DFT results

With PBEsol on r²SCAN+rVV10 geometries, we obtain for a free-standing (001) film of 6 cation layers cut from anatase (I41/amd) TiO2 (2×2 cell, with 1 × (O replaced by 2 F) on each face per 57 Å² cell) (remark: not checked against measurements) a surface energy γ (mean of both faces, relative to the crystal and free HF and H2O at 0 K) of 0.51 J/m2, a ΔE per O → 2 F exchange vs. the bare slab (HF in, H2O out, negative if favorable) of -2.089 eV and an absolute electrostatic potential energy difference between the vacuum regions on either side of the slab of 0.00 eV.

With HSE06 on r²SCAN geometries, we obtain for a Zn atom (bonded to 4 O; 3.67 Å from the defect) at an O vacancy holding two H (charge +2; as one H on metal and a hydroxyl; the missing O was bonded to 2 Ga and 1 Zn; nearest metals Ga at 1.8 Å, Ga at 1.9 Å, Zn at 2.3 Å, Zn at 2.7 Å and Zn at 3.6 Å) in amorphous Ga-Zn-O with Ga:Zn = 1:2 (remark: such values missed their lab check; a learned potential made the glass) a QCC C_Q for Zn-67 of -26.0 MHz.

Calculations on the Cu_Si defect in alpha-quartz SiO2 (charge -1, spin 1, about C2 symmetry, nucleus: Si with 4 O at 1.58 to 1.63 Å, 3.14 Å from the atom with the most spin, mean of 2 alike) with HSE06 (remark: the isotropic part lacks core polarization) yield a ²⁹Si HFC A_xx (principal value of smallest magnitude) of 0.07 MHz, an intermediate-magnitude principal value of the ²⁹Si hyperfine tensor of 0.83 MHz and a largest-magnitude principal value of the ²⁹Si hyperfine tensor of -1.80 MHz.

With r²SCAN on r²SCAN+rVV10 geometries, we obtain for a t-HfO2 (001) slab in vacuum (P42/nmc, 6 cation layers) (indexed in a 3.6 × 3.6 × 5.2 Å basis, double-sided HF adsorption, 1 per side per 25 Å² cell) (remark: not checked against measurements; the film left that phase as it relaxed, and what it became depends on the search) a slab energy in excess of the bulk crystal and free HF at 0 K, divided by the total area of both surfaces of -0.271 J/m2, an excess energy over the bulk monoclinic (P21/c) polymorph and free HF molecules at 0 K of 75.8 meV per cation and a ΔE per adsorbed HF with respect to the clean film (negative when adsorption is favored) of -2.788 eV.

With HSE06 on r²SCAN geometries, we obtain for an O atom (bonded to 1 In, 1 Ga and 1 Zn; 3.16 Å from the defect) at an O vacancy (charge +2; the missing O was bonded to 2 Ga and 2 Zn; nearest metals Ga at 2.1 Å, Zn at 2.2 Å, Zn at 2.3 Å, Ga at 2.3 Å and In at 3.4 Å) in amorphous InGaZnO4 quenched at 3 K/ps (remark: such values missed their lab check; a learned potential made the glass) a ¹⁷O C_Q of 5.08 MHz.

Calculations on Ge on Al's site in alpha-Al2O3 [R-3c] (charge -2, spin 1/2, about C3 symmetry, nucleus: O with 3 Al at 1.80 to 1.88 Å and 1 Ge at 2.05 Å, 2.05 Å from the atom with the most spin, mean of 3 alike) with HSE06 (remark: this charge is never the stable one) yield a ¹⁷O isotropic hyperfine coupling constant of 8.92 MHz, a ¹⁷O anisotropic hfi parameter (A∥ − a)/2 of -3.50 MHz, a ¹⁷O C_Q of -2.45 MHz, a quadrupolar asymmetry parameter η_Q of 0.84, a Voronoi spin population of the atom of 0.023 electrons and a s-orbital spin population in the atom's PAW sphere of -0.001 electrons.

Calculations on B-substituted m-phase Hf0.5Zr0.5O2 (P21/c) with a B cation fraction of 6.25% and a compensating O-vacancy fraction of 1.56% (fully relaxed, single Hf15Zr15B2O63 SQS) with HSE06 on r²SCAN+rVV10 geometries (remark: not checked against measurements) yield a top of the occupied states relative to that of the polar Pca2_1 phase, anion-aligned of 0.05 eV and a ΔE_C relative to the polar Pca21 phase (aligned at the anions) of 0.09 eV.

Calculations on the gas-phase dissociation HfBr⁻ → Hf + Br⁻ with ωB97M-V//ωB97X-D3(BJ) (remark: not checked against measurements; an atom's spin-orbit lowering may be too small) yield a dissociation energy at 0 K of 1.58 eV.